DFT results

Compound & Symmetry & System & Functional & Remark & Substitution energy [eV] \\
\hline
Mg4Au2Ag3 & P-3m1 & substitutional Cd impurity at the Ag site (Cd_Ag) (14-fold site), on 1 of 12 sublattice sites & HSE & - & -0.05 \\
Ta2Co & I4/mcm & Sn substituting for Co, 1 in 8 & DFT-LDA & doubtful: it includes the strain energy of another functional's geometry & 1.91 \\
Ta6VRu & I4/mmm & Fe substituting for Ru, 1 in 4 & PET-OMat-S (machine-learned potential) & - & 1.02 \\
wurtzite InN & P6_3mc & substitutional Mn impurity at the In site (Mn_In), on 1 of 18 sublattice sites & r²SCAN & - & 0.26 \\
perovskite YGaO3 & Pnma & C substituting for O (4-fold site), 1 in 24 & r²SCAN+D3(BJ) & - & 8.68 \\
CaIn2Bi2 & P63/mmc & Mg substituting for Ca, 1 in 6 & GGA-PBEsol & - & 1.60 \\
ordered ZnS0.75Se0.25 & P6_3mc & substitutional Te impurity at the Se site (Te_Se), on 1 of 6 sublattice sites & PET-OMat-S (machine-learned potential) & - & 0.86 \\
Cu2Ga2S3Te & C2 & substitutional Hg impurity at the Ga site (Hg_Ga), on 1 of 8 sublattice sites & r²SCAN & - & 1.62 \\
Ge4SSe3 & Pc & Cl substituting for Se (site 2 of 3), 1 in 12 & DFT-LDA & doubtful: it includes the strain energy of another functional's geometry & -0.41 \\
Mn2FeSi & I4/mmm & substitutional Al impurity at the Si site (Al_Si), on 1 of 8 sublattice sites & MACE-MPA-0 (machine-learned potential) & - & 0.64 \\
Ca2Pd3Sb & P6_3/mmc & substitutional Sn impurity at the Sb site (Sn_Sb), on 1 of 6 sublattice sites & HSE & doubtful: it includes the strain energy of another functional's geometry & 0.38 \\
CuPSe & Pnma & substitutional Ni impurity at the Cu site (Ni_Cu), on 1 of 8 sublattice sites & GGA-PBEsol & - & 0.01 \\
TaSn4S6Se4 & P3m1 & In substituting for Sn (site 2 of 4), 1 in 12 & r²SCAN+D3(BJ) & - & 0.55 \\
SrMg2Rh & R3m & Zn substituting for Mg (site 1 of 2), 1 in 16 & r²SCAN & - & -0.39 \\
ScO & P63/mmc & N substituting for O, 1 in 18 & SevenNet-0 (machine-learned potential) & - & 2.14 \\
zinc-blende HgSe & F-43m & substitutional Ir impurity at the Hg site (Ir_Hg), on 1 of 16 sublattice sites & SevenNet-0 (machine-learned potential) & - & 0.73 \\